Simulation summary

RPBE gives the vacancy–tungsten complex (V_Ta–W_Ta) in θ-tantalum nitride (in the lowest-energy configuration along its migration path) (remark: not checked against measurements) a solute local moment of 0.0 μB and a defect-induced change in total magnetic moment of 0.5 μB.